the gas-phase dissociation Sb(OEt)3⁺ (rearranged) → Sb(OEt)2 + OEt⁺ (rearranged) by ωB97M-V//ωB97X-D3(BJ) (remark: not checked against measurements) → dissociation energy D_0 1.08 eV
gas-phase fragmentation of precursor ion CoF(NH<sub>2</sub>)⁺ to product ion CoF⁺ and neutral NH<sub>2</sub> by ωB97M-V//ωB97X-D3(BJ) (remark: not checked against measurements; a ground state's spin is unsure) → dissociation energy D_0 2.88 eV
gas-phase dissociation RhMeF⁺ → RhMe⁺ + F by ωB97M-V//ωB97X-D3(BJ) (remark: not checked against measurements) → dissociation energy D_0 2.62 eV
gas-phase dissociation ZrCp(NMe2)3⁻ → Zr(NMe2)3⁻ + Cp by ωB97M-V//ωB97X-D3(BJ) (remark: not checked against measurements; the ion is at best metastable) → dissociation energy D_0 3.94 eV
the gas-phase dissociation GeHFCl2⁺ → GeFCl2 + H⁺ by ωB97M-V//ωB97X-D3(BJ) (remark: not checked against measurements) → dissociation energy D_0 5.41 eV
gas-phase dissociation TiCpCl⁺ → TiCp⁺ + Cl by ωB97M-V//ωB97X-D3(BJ) (remark: not checked against measurements) → dissociation energy D_0 4.15 eV
anion dissociation (AsHF<sub>2</sub>⁻ → AsHF + F⁻, gas phase) by ωB97M-V//ωB97X-D3(BJ) (remark: not checked against measurements) → dissociation energy D_0 2.08 eV
gas-phase dissociation Pd(allyl)H⁺ (rearranged) → PdH⁺ + allyl by ωB97M-V//ωB97X-D3(BJ) (remark: not checked against measurements; unsure, as CCSD(T) disagrees) → dissociation energy D_0 3.92 eV
gas-phase dissociation Si(nBu)F2⁻ → Si(nBu)F + F⁻ by ωB97M-V//ωB97X-D3(BJ) (remark: not checked against measurements) → dissociation energy D_0 3.44 eV
gas-phase dissociation MoCl2(NMe2)⁺ → MoCl2⁺ + NMe2 by ωB97M-V//ωB97X-D3(BJ) (remark: not checked against measurements) → dissociation energy D_0 4.28 eV
RuF2Cl⁺ + F dissociation pathway of isolated RuF3Cl⁺ by ωB97M-V//ωB97X-D3(BJ) (remark: not checked against measurements; a ground state's spin is unsure) → dissociation energy D_0 2.60 eV
the gas-phase dissociation MoO2(NEt2)⁻ → MoO(NEt2)⁻ + O by ωB97M-V//ωB97X-D3(BJ) (remark: not checked against measurements) → dissociation energy D_0 7.27 eV
the gas-phase dissociation SnF3I⁺ → SnF3 + I⁺ by ωB97M-V//ωB97X-D3(BJ) (remark: not checked against measurements) → dissociation energy D_0 2.13 eV
gas-phase dissociation 1,3-C4F6⁺ → CF2CFCFCF + F⁺, parent molecule: hexafluoro-1,3-butadiene by ωB97M-V//ωB97X-D3(BJ) (remark: not checked against measurements) → dissociation energy D_0 14.03 eV
anion dissociation (OsS<sub>3</sub>⁻ → OsS<sub>2</sub> + S⁻, gas phase) by ωB97M-V//ωB97X-D3(BJ) (remark: not checked against measurements) → dissociation energy D_0 5.26 eV
gas-phase dissociation (SiMe2OMe)2O⁻ (in loosely held pieces) → CH3OSi(CH3)2OSi(CH3)2OCH2⁻ (rearranged) + H, parent molecule: 1,3-dimethoxytetramethyldisiloxane by ωB97M-V//ωB97X-D3(BJ) (remark: not checked against measurements; the ion is at best metastable) → dissociation energy D_0 2.12 eV
dissociation of MoOCl(NH<sub>2</sub>)⁻ into MoO(NH<sub>2</sub>)⁻ and Cl in the gas phase by ωB97M-V//ωB97X-D3(BJ) (remark: not checked against measurements) → dissociation energy D_0 5.08 eV
gas-phase dissociation TeH(SiMe3)⁻ → TeH + SiMe3⁻ by ωB97M-V//ωB97X-D3(BJ) (remark: not checked against measurements; the ion is at best metastable) → dissociation energy D_0 1.74 eV
reaction GaBr<sub>2</sub>I⁺(g) → GaBrI(g) + Br⁺(g) by ωB97M-V//ωB97X-D3(BJ) (remark: not checked against measurements) → dissociation energy D_0 5.27 eV
the gas-phase dissociation 1,3-C4F6⁻ → CF2CFCFCF⁻ + F, parent molecule: hexafluoro-1,3-butadiene by ωB97M-V//ωB97X-D3(BJ) (remark: not checked against measurements) → dissociation energy D_0 3.08 eV
reaction GeCl(OH)<sub>3</sub>⁺(g) → Ge(OH)<sub>3</sub>(g) + Cl⁺(g) by ωB97M-V//ωB97X-D3(BJ) (remark: not checked against measurements) → dissociation energy D_0 6.06 eV
gas-phase dissociation CH2SiMe3⁺ (rearranged) → CH3Si(CH2)CH3 + CH3⁺, parent molecule: trimethylsilylmethyl radical by ωB97M-V//ωB97X-D3(BJ) (remark: not checked against measurements) → dissociation energy D_0 5.70 eV
gas-phase dissociation ZrCl4(C2H4)⁺ (in loosely held pieces) → ZrCl4⁺ + C2H4 by ωB97M-V//ωB97X-D3(BJ) (remark: not checked against measurements; DFT may falsely share the charge between the ion's pieces) → dissociation energy D_0 1.76 eV
the gas-phase dissociation GeF3Br⁻ → GeF3⁻ + Br by ωB97M-V//ωB97X-D3(BJ) (remark: not checked against measurements) → dissociation energy D_0 1.38 eV